With r2SCAN+rVV10, we obtain for Bi3Ca8Sb3 in C2, no. 5 a density of states at the Fermi level of 0.66 per eV per atom.

Calculations on CaPtBi in F-43m with r2SCAN+rVV10 yield a density of states at the Fermi level of 0.63 per eV per atom.

With r2SCAN meta-GGA, we obtain for AsNiS in P213, no. 198 a density of states at the Fermi level of 0.50 per eV per atom.

Calculations on P2Ru2Zr in I4/mmm, no. 139 with r2SCAN meta-GGA yield a density of states at the Fermi level of 0.34 per eV per atom.

With r2SCAN meta-GGA, we obtain for Ga5Ta6 in P63/mmc, no. 194 a density of states at the Fermi level of 0.46 per eV per atom.

With r2SCAN meta-GGA, we obtain for AgAl3Au4Y2 in P-4m2, no. 115 a density of states at the Fermi level of 0.57 per eV per atom.

With r2SCAN meta-GGA, we obtain for InMnPdPt in I-4m2, no. 119 a density of states at the Fermi level of 0.36 per eV per atom.

Calculations on AuIn2Pt in P-3m1, no. 164 with r2SCAN meta-GGA yield a density of states at the Fermi level of 0.36 per eV per atom.

With r2SCAN meta-GGA, we obtain for Ge2Hf2NbTa in Immm, no. 71 a density of states at the Fermi level of 0.37 per eV per atom.

Calculations on Ag2In3PdY3 in P-62m, no. 189 with r2SCAN meta-GGA yield a density of states at the Fermi level of 0.49 per eV per atom.

With r2SCAN meta-GGA, we obtain for Rb4IO6 in R-3c a density of states at the Fermi level of 0.59 per eV per atom.

Calculations on Sc2CoNi in P4/mmm with r2SCAN meta-GGA yield a density of states at the Fermi level of 0.43 per eV per atom.

Calculations on CaPt2 in P63/mmc, no. 194 with r2SCAN meta-GGA yield a density of states at the Fermi level of 0.46 per eV per atom.

Calculations on Gd4Zn3Si5 in Pmm2 with r2SCAN meta-GGA yield a density of states at the Fermi level of 0.27 per eV per atom.

With r2SCAN meta-GGA, we obtain for IrMgPtZn in F-43m, no. 216 a density of states at the Fermi level of 0.27 per eV per atom.

Calculations on NiPd2Te4 in C2/m, no. 12 with r2SCAN meta-GGA yield a density of states at the Fermi level of 0.48 per eV per atom.

Calculations on P3SSc8Se4 in R-3m, no. 166 with r2SCAN meta-GGA yield a density of states at the Fermi level of 0.39 per eV per atom.

With r2SCAN meta-GGA, we obtain for As4ScY2Zr in P2/m, no. 10 a density of states at the Fermi level of 0.23 per eV per atom.

Calculations on Au3Hf2Pd3 in R32, no. 155 with r2SCAN meta-GGA yield a density of states at the Fermi level of 0.41 per eV per atom.

With r2SCAN+rVV10, we obtain for Ni2FeTe6 in C2/m a density of states at the Fermi level of 0.43 per eV per atom.

With r2SCAN meta-GGA, we obtain for Co5Ga4Ta in P4/mmm, no. 123 a density of states at the Fermi level of 0.33 per eV per atom.

With r2SCAN+rVV10, we obtain for CoDy6Te2 in P-62m, no. 189 a density of states at the Fermi level of 0.80 per eV per atom.

Calculations on InTe2Ti in P-3m1, no. 164 with r2SCAN+rVV10 yield a density of states at the Fermi level of 0.38 per eV per atom.

Calculations on Au6Ca5 in Immm, no. 71 with r2SCAN meta-GGA yield a density of states at the Fermi level of 0.52 per eV per atom.